Simulation summary

Formula; Space group; System; Functional; Result
ordered CuAl0.5Ga0.5O2; P-3m1; superlattice with a 1 + 1 repeat; PBEsol; cell volume per atom 10 A^3/atom
L12 TaIr3; Pm-3m; at 4 GPa; PBEsol; frequency of the lowest Γ-point optical mode (negative values denote imaginary frequencies) 134.7 1/cm
Y2BiSbTe6; Pm; -; PBEsol; bulk elastic modulus 45 GPa
ZrTi; P-6m2; 1 + 1 superlattice; PBEsol; "crystallographic density D_x 5.868 g/cm³; ⟨d_NN⟩ 3.002 Å; a-axis length 3.060 Å; lattice constant c 4.855 Å; mean Ti–neighbor distance (12 nearest neighbors) 3.031 Å; mean Zr–neighbor distance (12 nearest neighbors) 3.031 Å"